Simulation summary

Formula, Space group, Method, Remark, Result
HfSn3S6Se2, No. 166, PBEsol, -, Voigt–Reuss–Hill shear modulus 23.85 GPa; Young's modulus (Voigt–Reuss–Hill average) 59.35 GPa; C11 71.12 GPa; C12 21.13 GPa; C13 20.47 GPa
BaAu2HfSe3S, No. 1, MACE-MPA-0 (machine-learned potential), doubtful: it relaxed to a cell whose proportions differ from the given one's by over 8%, Voigt–Reuss–Hill shear modulus 8.73 GPa; Young's modulus (Voigt–Reuss–Hill average) 23.06 GPa; Hill-averaged Poisson ratio 0.321; longitudinal sound velocity vl (polycrystalline) 2.214 km s⁻¹; transverse sound velocity vt of the polycrystalline aggregate 1.138 km s⁻¹; Debye characteristic temperature from elastic data 121.9 K
LiAl2BiO6, R3, PBEsol, -, Voigt–Reuss–Hill shear modulus 86.88 GPa; Young's modulus (Voigt–Reuss–Hill average) 218.9 GPa; C11 296.4 GPa; C12 113.7 GPa; C13 73.26 GPa; C33 262.3 GPa
CsMgInBr2Cl4, No. 5, PBEsol, -, Voigt–Reuss–Hill shear modulus 5.87 GPa; Young's modulus (Voigt–Reuss–Hill average) 15.67 GPa; Hill-averaged Poisson ratio 0.336; longitudinal sound velocity vl (polycrystalline) 2.727 km s⁻¹; transverse sound velocity vt of the polycrystalline aggregate 1.357 km s⁻¹
B2 AlIr, Pm-3m, PET-OMAD-S (machine-learned potential), -, Voigt–Reuss–Hill shear modulus 113.7 GPa; Young's modulus (Voigt–Reuss–Hill average) 292.3 GPa; C11 349.7 GPa; C12 165.8 GPa; C44 131.0 GPa; ω_max(Γ) of the simulation cell 337.7 1/cm
Hg3Zn2Se2Te3, No. 44, PBEsol, -, Voigt–Reuss–Hill shear modulus 17.11 GPa; Young's modulus (Voigt–Reuss–Hill average) 45.99 GPa; Hill-averaged Poisson ratio 0.344; longitudinal sound velocity vl (polycrystalline) 3.159 km s⁻¹; transverse sound velocity vt of the polycrystalline aggregate 1.539 km s⁻¹; Debye characteristic temperature from elastic data 167.0 K
TiAgIn, No. 194, PET-OMat-S (machine-learned potential), -, Voigt–Reuss–Hill shear modulus 40.85 GPa; Young's modulus (Voigt–Reuss–Hill average) 106.1 GPa; C11 168.2 GPa; C12 79.28 GPa; C13 40.70 GPa; C33 142.8 GPa
W3MoSO7, No. 6, PET-OMAD-S+D3(BJ) (machine-learned potential), -, Voigt–Reuss–Hill shear modulus 56.40 GPa; Young's modulus (Voigt–Reuss–Hill average) 143.1 GPa; ω_max(Γ) of the simulation cell 694.1 1/cm; ΔH_mix relative to W3MoS8 (Pmm2) and W3MoO8 (Pmm2) 30.52 meV/atom; Hill-averaged Poisson ratio 0.268